Simulation summary

monoclinic P21/c ZrO$_{2}$ with 6.25% cation-site Pb doping and 3.12% of O sites vacant for charge compensation, stress-free, one quasi-random Zr30Pb2O62 cell
functional: r2SCAN+rVV10
effective coordination number of Pb: 4.4
average bond distance of Pb to its bonded neighbors: 2.351 Å
effective coordination number of Zr: 6.5
average bond distance of Zr to its bonded neighbors: 2.137 Å
effective coordination number of O: 3.3
average bond distance of O to its bonded neighbors: 2.141 Å

monoclinic P21/c Hf$_{0.5}$Zr$_{0.5}$O$_{2}$ with 3.12% cation-site Pb doping and 1.56% of O sites vacant for charge compensation, stress-free, one quasi-random Zr16Hf15PbO63 cell
functional: r2SCAN+rVV10
effective coordination number of Pb: 5.5
average bond distance of Pb to its bonded neighbors: 2.397 Å
effective coordination number of Hf: 6.7
average bond distance of Hf to its bonded neighbors: 2.125 Å
effective coordination number of Zr: 6.6
average bond distance of Zr to its bonded neighbors: 2.140 Å

RP-phase Sr$_{3}$Ti$_{2}$O$_{7}$ with 1 Pb_Sr per 2 f.u., stress-free, space group P1
functional: r2SCAN+rVV10
remark: not checked against measurements
effective coordination number of Pb: 7.1
maximum lead offset with respect to its site in the ideal structure: 0.20 Å
average length of the bonds to titanium: 1.952 Å
shortest bond distance involving titanium: 1.880 Å
effective coordination number of Ti: 5.9
maximum titanium offset with respect to its site in the ideal structure: 0.06 Å

lead-doped o-HfO$_{2}$ (Pbcn), dopant content 3.12% of cation sites, compensating oxygen-vacancy content 1.56% of oxygen sites, stress-free, one quasi-random Hf31PbO63 cell
functional: r2SCAN+rVV10
effective coordination number of Pb: 4.7
average bond distance of Pb to its bonded neighbors: 2.355 Å
effective coordination number of Hf: 5.8
average bond distance of Hf to its bonded neighbors: 2.077 Å
effective coordination number of O: 2.9
average bond distance of O to its bonded neighbors: 2.079 Å